Relaxed structures from a DFT study of F on O's site next to a vacancy of Zr in ZrSiO4 (I41/amd)

They can include metastable forms and reference structures, such as a clean host or a free molecule. Learned potentials proposed many of the starting structures, and made any amorphous part.

A periodic cell (FO119Si30Zr29, charge -3), relaxed in r2SCAN:
179
Lattice="-9.9343 3.3114 -8.9818 3.3114 9.9343 8.9818 9.9343 -3.3114 -8.9818" pbc="T T T"
O -0.002 1.219 -16.059
Si 0.009 0.001 -14.962
O 1.205 3.306 -14.554
O 1.314 -0.005 -13.993
Zr 3.292 -0.003 -13.463
Si -0.01 3.31 -13.475
O 3.308 2.098 -13.05
F -3.308 2.093 -12.922
O 0.023 2.12 -12.38
O -0.009 4.541 -12.416
Si 3.313 3.313 -11.977
Si -3.312 3.364 -11.925
O 2.069 -0.002 -11.581
O 4.517 0.006 -11.537
O 2.104 6.621 -11.536
O -4.539 3.304 -10.896
O -2.086 3.312 -10.891
O 2.1 3.334 -10.899
O 4.528 3.293 -10.904
Si 3.267 0.005 -10.496
Zr -6.647 3.292 -10.47
Zr 0.02 3.3 -10.468
Si 3.356 6.622 -10.494
O 6.611 -1.199 -10.059
O 6.622 1.237 -10.086
O 0.005 5.405 -10.074
O 0.064 1.26 -10.002
O -3.313 1.226 -9.355
O 3.269 1.223 -9.415
O -3.332 5.387 -9.417
O 3.358 5.401 -9.418
O 3.336 7.843 -9.421
Si 0.008 0.007 -8.988
Si 6.616 0.032 -9.006
Zr 3.316 3.316 -8.982
Si 0.005 6.61 -8.972
Zr 3.288 9.931 -8.97
Zr -3.31 3.289 -8.949
O -5.405 3.315 -8.559
O 5.401 3.287 -8.552
O -7.846 3.337 -8.544
O -1.214 3.341 -8.542
O 1.228 3.359 -8.541
O -1.246 6.565 -7.953
O 1.255 6.57 -7.954
O 1.217 -0.001 -7.889
O 5.386 0.078 -7.95
O 7.845 0.075 -7.947
O 5.403 6.623 -7.888
Zr 3.301 -0.012 -7.496
Si -6.619 3.318 -7.482
Si 6.622 3.305 -7.484
Si 0.006 3.359 -7.465
Zr -3.288 6.629 -7.488
Zr 3.298 6.628 -7.488
O 3.309 2.086 -7.058
O -3.331 4.523 -7.055
O 3.336 4.522 -7.063
O 3.308 8.721 -7.081
O -3.316 2.091 -7.038
O 6.618 -1.953 -6.568
O -0.002 8.61 -6.639
O 0.007 2.106 -6.426
O 6.624 2.093 -6.408
O -6.587 4.543 -6.421
O 6.621 4.525 -6.412
O 0.001 4.555 -6.378
Zr 6.62 -0.049 -6.064
Zr -0.002 0.01 -5.995
Si -3.319 3.314 -5.974
Si 3.318 3.306 -5.99
Zr -6.624 6.625 -5.991
Zr 6.622 6.627 -5.998
Zr 0.004 6.771 -5.913
O 2.102 0.004 -5.565
O 4.546 -0.019 -5.556
O 8.695 -0.018 -5.556
O -4.544 6.634 -5.562
O -2.119 6.601 -5.584
O 2.123 6.595 -5.578
O 4.547 6.623 -5.551
O -4.533 3.312 -4.902
O -2.099 3.303 -4.909
O 2.105 3.303 -4.914
O 4.539 3.304 -4.92
O 8.711 3.306 -4.916
O 2.186 9.948 -4.872
O -2.191 9.957 -4.878
Si 3.319 0.002 -4.491
Zr 0 3.33 -4.499
Zr 6.627 3.302 -4.498
Si -3.317 6.622 -4.497
Si 3.318 6.614 -4.488
O -0.001 1.22 -4.076
O 6.622 1.187 -4.073
O 6.625 5.388 -4.064
O 0 7.745 -4.102
O -6.635 7.838 -4.069
O 6.633 7.827 -4.069
O 0.003 5.304 -3.966
O -3.321 1.216 -3.416
O 3.326 1.229 -3.428
O -3.31 5.395 -3.435
O 3.314 5.387 -3.423
O 9.932 5.398 -3.417
O -3.333 7.819 -3.408
O 3.334 7.813 -3.401
Zr -3.179 9.934 -3.065
Zr 3.176 9.931 -3.062
Si -0.006 0.008 -2.998
Zr -3.32 3.315 -2.994
Zr 3.306 3.309 -2.99
Zr 9.95 3.309 -2.982
Si 0.003 6.609 -2.998
Si 6.622 6.611 -2.996
O -1.23 3.276 -2.556
O 1.227 3.268 -2.556
O 5.409 3.296 -2.577
O 7.84 3.291 -2.573
O -5.383 9.936 -2.602
O -1.338 9.962 -2.34
O 1.336 9.966 -2.338
O 1.206 0.025 -1.919
O -1.213 6.62 -1.899
O 1.218 6.62 -1.899
O 5.41 6.604 -1.92
O 7.844 6.616 -1.929
Si -0.002 3.304 -1.499
Si 6.623 3.299 -1.498
Zr 3.308 6.644 -1.491
Zr 9.93 6.626 -1.469
Zr -3.302 6.651 -1.504
Si -0.001 9.939 -1.495
O 3.322 2.089 -1.071
O 3.312 4.527 -1.075
O 9.931 4.526 -1.066
O -3.367 8.69 -1.033
O 3.361 8.693 -1.03
O -3.377 11.187 -1.026
O -0.008 2.093 -0.417
O 0.014 4.525 -0.431
O 6.625 4.523 -0.438
O 0.001 8.718 -0.381
O 6.6 8.722 -0.435
Si 3.317 3.31 -0.002
Zr 0.002 6.637 -0.007
Zr 6.636 6.623 0.004
Si -3.327 9.936 -0.006
O -2.092 6.618 0.434
O 2.089 6.618 0.426
O 4.529 6.605 0.436
O 8.714 6.664 0.401
O 11.145 6.662 0.401
O 2.093 3.302 1.066
O 4.533 3.321 1.07
O -2.102 9.928 1.072
O 2.1 9.946 1.076
Zr -0.002 3.301 1.487
Si 3.304 6.623 1.5
Si 9.929 6.652 1.528
Zr -0.001 9.928 1.486
O 0.002 5.395 1.928
O 6.628 5.41 1.897
O 0.003 7.836 1.937
O 6.613 7.843 1.897
O 3.267 5.396 2.56
O 3.277 7.852 2.558
O -3.277 12.023 2.557
Si 0.002 6.613 3
Si 6.609 6.626 2.997
O -1.22 9.923 3.421
O 1.218 9.938 3.424
O 5.304 6.616 3.967
O 1.213 6.62 4.078
Zr 3.326 6.627 4.497
Si -0.002 9.931 4.496
O 3.307 8.725 4.913
O 6.594 8.743 5.582
O 2.084 9.935 7.051
